Calculated properties

r2SCAN meta-GGA run on monoclinic HfO2 (P21/c), interstitial C, net spin 0 μB at charge +4 and 1 μB at charge +3, in a metastable form at charge +3 (remark: one charge is never the lowest (negative U); from an extrapolated curve; such values missed their lab check) finished: ΔE_rel at q = +3, initial geometry q = +4 = 0.83 eV, Huang–Rhys factor on the q = +3 potential energy surface, starting from the q = +4 structure = 24
HISS run on beta-silicon nitride (P6_3/m), Si self-interstitial, net spin 1 μB at charge -1 and 0 μB at charge -2 (remark: such values missed their lab check) finished: ΔE_rel at q = -1, initial geometry q = -2 = 1.77 eV, Huang–Rhys factor on the q = -1 potential energy surface, starting from the q = -2 structure = 44, effective vibrational quantum ħΩ at charge -1 along the generalized coordinate Q between charge states -1 and -2 = 37 meV, ΔE_rel at q = -2, initial geometry q = -1 = 0.88 eV, Huang–Rhys factor on the q = -2 potential energy surface, starting from the q = -1 structure = 22, effective vibrational quantum ħΩ at charge -2 along the generalized coordinate Q between charge states -1 and -2 = 34 meV
r2SCAN meta-GGA run on quartz (silica) (P3_221), defect pair of an O vacancy defect and Hf substituting for Si, net spin 0 μB at charge +2 and 1 μB at charge +1, in a metastable form at charge +1 (remark: it has rearranged away from the named sites; one charge is never the lowest (negative U); an unsure charge correction; such values missed their lab check) finished: ΔE_rel at q = +2, initial geometry q = +1 = 1.43 eV
r2SCAN meta-GGA run on diamond cubic silicon (Fd-3m), substitutional Ti atom, net spin 0 μB at charge 0 and 1 μB at charge -1 (remark: one charge would lose its carrier to a band; such values missed their lab check) finished: ΔE_rel at q = 0, initial geometry q = -1 = 0.02 eV, Huang–Rhys factor on the q = 0 potential energy surface, starting from the q = -1 structure = 0.90, effective vibrational quantum ħΩ at charge 0 along the generalized coordinate Q between charge states 0 and -1 = 26 meV, ΔE_rel at q = -1, initial geometry q = 0 = 0.02 eV, Huang–Rhys factor on the q = -1 potential energy surface, starting from the q = 0 structure = 0.89, effective vibrational quantum ħΩ at charge -1 along the generalized coordinate Q between charge states 0 and -1 = 25 meV